Computed values

compound & system & functional & remark & result \\
\hline
amorphous HfSiO$_4$ network & reaction Si-O + NH3 → Si-NH2 + H-O of one molecule with one Si-O bond, one representative site, d(Si–O) = 1.62 Å, ∠Si–O–Si = 138°, attacked Si bound to 4 O, leaving O to 2 Si & PBE0-D3(BJ) on r2SCAN+rVV10 geometries & the same calculation in r2SCAN+rVV10 missed its lab check on reaction energies; a learned potential made the glass; other bonds change too; the search is unsure in glasses with a metal & overall reaction energy from the free gas molecule and guest-free glass to the product (negative if downhill) 0.62 eV \\
amorphous ZrO$_2$ network & reaction Zr-O + H2S → Zr-SH + H-O of one molecule with one Zr-O bond, for one representative 2.18 Å Zr–O bond, attacked Zr coordinated by 7 O, leaving O by 3 Zr, at 102° and 103° to the breaking bond & rev-vdW-DF2 on r2SCAN+rVV10 geometries & the same calculation in r2SCAN+rVV10 missed its lab check on reaction energies; a learned potential made the glass; other bonds change too; the search is unsure in glasses with a metal; the attacked bond doesn't fully break & overall reaction energy from the free gas molecule and guest-free glass to the product (negative if downhill) 1.69 eV \\
otherwise clean Si(001)-2×1 & reaction SnH3* → SnH2* + H* (decomposition of an adsorbed fragment; the group's H moves to a surface Si atom that is three or more bonds from its site, and its Sn atom bonds to a surface Si atom that is two bonds from its site) at the two atoms of one dimer (Si-SnH3 and Si-H), 2.36 nm² cell & RPBE//r2SCAN+rVV10 & not checked against measurements & reaction energy to the product, at the best site found -1.20 eV \\
CH$_3$OH* → CH$_3$O* + H* on Ru(0001) precovered with 5.9 O/nm² & surface cell area 1.02 nm² & rev-vdW-DF2 & not checked against measurements & Δ$_r$E for separately adsorbed species 0.17 eV \\
Hf(NH$_3$)I$_4$*-to-Hf(NH$_2$)(HI)I$_3$* step over the Hf/N-terminated HfN(100) facet & - & r2SCAN+rVV10//rev-vdW-DF2 & this method puts whole depositions too far uphill & Δ$_r$E for separately adsorbed species 1.45 eV \\
hydroxylated β-Ga2O3(010), with 5.8 terminal OH and 5.8 bridging OH per nm² & reaction O-H* + O-GaCl2* → (O)2GaCl* + HCl (later ligand exchange; following O-H* + GaCl3 → O-GaCl2* + HCl; the grafted Ga is bonded to one O and two OH of the surface), 1.37 nm² cell & ωB97M-V//r2SCAN+rVV10 & not checked against measurements & reaction energy including product desorption 1.76 eV; reaction energy to separated products at the most favorable site found 1.56 eV; E$_{rxn}$, adsorbed final state, no desorption 1.43 eV; ΔE$_{des}$ of the gaseous product 0.33 eV \\
the reaction TaF5* → TaF4* + F* on Al-terminated Al3Ta(110) precovered with 2.9 C2H5 per nm² & 1.4 nm² cell & r2SCAN+rVV10//rev-vdW-DF2 & this method puts whole depositions too far uphill & Δ$_r$E for separately adsorbed species -0.03 eV \\
CH$_3$OH* → CH$_3$O* + H* on Ir(211) precovered with 12.8 F/nm² & surface cell area 1.09 nm² & RPBE//rev-vdW-DF2 & not checked against measurements; the layer rearranges into a higher form than its reference, and a lower one may exist & Δ$_r$E for separately adsorbed species 1.70 eV \\
α-cristobalite SiO$_2$(101) slab with 4.9 single Si–OH groups per square nanometer of surface & reaction O-AlEt(OH)* + H2O → O-Al(OH)2* + C2H6 (co-reactant's ligand exchange; following O-H* + AlEt3 → O-AlEt2* + C2H6 and then O-AlEt2* + H2O → O-AlEt(OH)* + C2H6; the grafted Al is bonded to one O and one OH of the surface), 1.63 nm² supercell & HSE06-D3(BJ)//r2SCAN+rVV10 & not checked against measurements & net energy change from isolated reactants to isolated products -1.45 eV; energy change on going from infinitely separated reactants to surface-bound products, before any desorb -1.74 eV; energy required to desorb the gaseous product 0.29 eV \\
Si$_2$H$_6$* dissociation to SiH$_3$SiH$_2$* + H* on the (111) face of Si-terminated CoSi$_2$ carrying 1.3 ⁱPr-amd per nm² & 1.49 nm² cell, iPr-amd: N,N'-diisopropylacetamidinate & RPBE//rev-vdW-DF2 & not checked against measurements & Δ$_r$E for separately adsorbed species 0.12 eV \\
amorphous InGaZnO$_4$ network & reaction Zn-O + H2S → Zn-SH + H-O of one molecule with one Zn-O bond, one 1.92-Å bond chosen as typical, the Zn under attack bonded to 4 O, the departing O to 1 Ga, 1 Zn and 1 In at 110° and 113° to that bond & r2SCAN+rVV10 & this method missed its lab check on reaction energies; a learned potential made the glass; other bonds change too; the search is unsure in glasses with a metal & overall reaction energy from the free gas molecule and guest-free glass to the product (negative if downhill) 0.90 eV \\
Si$_{52}$N$_{56}$H$_{16}$ model of Si-rich a-SiN:H with 13% hydrogen content & reaction Si-Si + NH3 → Si-NH2 + H-Si of one molecule with one Si-Si bond, one bond (d = 2.37 Å) picked for its low-lying product, attacked Si with 3 N and 1 Si neighbours, leaving Si with 3 N and 1 Si neighbours at 98°, 98°, 117° to the bond & r2SCAN on r2SCAN+rVV10 geometries & the same calculation in r2SCAN+rVV10 missed its lab check on reaction energies; the glass is a bond-switching model & overall reaction energy from the free gas molecule and guest-free glass to the product (negative if downhill) -2.20 eV \\